DFT results

compound & symmetry & system & functional & remark & result & measured \\
\hline
Ag2NiF4 & Pbam & - & DFT (r2SCAN) & - & energy of formation -1.65 eV per atom & - \\
zircon thorium germanate & - & - & hybrid DFT (HSE06) & - & theoretical least direct gap 6.01 eV; theoretical band gap with spin-orbit coupling 5.75 eV; density 7.13 g/cm³; energy above competing phases -33 meV/atom & density = 7.08 g/cm³ (zircon (β), directly measured density) \\
Na2SnSe3 & P2_1/c, No. 14 & - & DFT (r2SCAN) & - & volume 28.4 Å³ per atom & - \\
alpha-Ga2O3 & R-3c & (0001) surface & DFT (r2SCAN) & - & surface energy 1.23 J/m² & - \\
Cu3Au4In & I4/mmm, No. 139 & (101) slab & DFT (r2SCAN) & - & surface energy 0.99 J/m² & - \\
Sc2Ni3Ir & R-3m, No. 166 & (21-31) slab, NSP calculation & DFT (r2SCAN) & - & work function 3.62 eV & - \\
Y4Ga3Si & Pmm2, No. 25 & - & DFT (r2SCAN) & - & mean energy of a set of vacancies 2.18 eV & - \\
anti-ThCr2Si2-type Gd2BiO2 & - & - & r²SCAN+rVV10 & - & bulk modulus 76 GPa & - \\
ScHf2N3 & P-3m1 & (10-12) surface & DFT (r2SCAN) & - & adsorption energy of CO by r2SCAN -1.05 eV & - \\
MoRh2 & Cmcm & (001) surface & DFT (r2SCAN) & - & work function 4.81 eV & - \\
Ta2W3 & I4/mmm, No. 139 & - & DFT (r2SCAN) & - & volume 16.6 Å³ per atom & - \\
PrO(NO3) & Aem2, No. 39 & - & r²SCAN+D4 & 4f moments left out & net moment 0.00 μB per atom & - \\
Sr4GeAs4 & P-43n, No. 218 & - & hybrid DFT (HSE06) & - & theoretical band gap 1.41 eV & - \\
Ce3GeTe2 & C2/m, No. 12 & - & DFT (r2SCAN) & - & volume 32.3 Å³ per atom & - \\
ZnS2O6F2 & P-3, No. 147 & (0001) slab & r²SCAN+rVV10 & - & ionization potential 8.30 eV & - \\
Ca7Ge3N2 & I4/mmm, No. 139 & (210) slab & DFT (r2SCAN) & - & work function 2.27 eV & - \\
Sr3Ga2O6 & I4/mmm, No. 139 & - & HSE06+D3 & - & theoretical band gap 3.03 eV & - \\
CsSbCl4 & P-1, No. 2 & - & vdW-DF3-opt2 & - & theoretical least direct gap 3.29 eV & - \\
CaHg2ZnTe4 & I-4, No. 82 & - & r²SCAN+rVV10 & - & bulk modulus 39 GPa & - \\
Mo3Te4 & R-3 & - & DFT-PBEsol & - & bulk modulus 43 GPa & - \\
VWSe4 & P-6m2, No. 187 & - & r²SCAN+rVV10 & - & elongation of the equilibrium shape 1; flatness of the equilibrium shape 5.24; share of the equilibrium shape on its main form of face 66 %; mean surface energy of the equilibrium shape 0.44 J/m²; formation energy of a 5 nm particle -0.624 eV per atom; sphericity of the equilibrium shape 0.62 & - \\
Sc3Mo2Si3 & P6_3/mcm, No. 193 & - & DFT (r2SCAN) & - & shear modulus 95 GPa; Young's modulus 235 GPa & - \\
Na2ZnO2 & P21/c & - & DFT (r2SCAN) & - & volume 12.9 Å³ per atom & - \\
Al6Ge5 & R-3c, No. 167 & neutral Al vacancy & DFT (r2SCAN) & - & change of the net moment by a vacancy 0.00 μB & - \\